First-principles data

Q: What does DFT (PBEsol) give for ordered Sn$_{0.25}$Si$_{0.75}$C (space group P3m1) (-1.5% biaxial strain parallel to (0001))?
A: The a is 3.147 angstrom, the unit-cell parameter c is 10.59 angstrom, the volumetric mass density is 4.590 g cm⁻³, the average nearest-neighbour interatomic distance is 1.900 angstrom, the shortest Si nearest-neighbour distance is 1.845 angstrom and the maximum distance from Si to its first-shell neighbors is 1.920 angstrom.

Q: What does r2SCAN meta-GGA give for GePtS$_{2}$Se$_{2}$ (space group P3m1)?
A: The electronic DOS in a window of about ±0.4 eV centered on the Fermi energy is 0.135 states/eV per atom.

Q: What does DFT (PBE) give for AgMn2InTe4 (space group I-42m)?
A: The formation energy per atom is -0.21 eV/atom.

Q: What does DFT (PBE) give for AlInCu$_{2}$O$_{4}$ (space group P$\bar{3}$m1) (constrained to the Cu$_{2}$InGaO$_{4}$ lattice)?
A: The calculated smallest direct gap is 1.094 eV.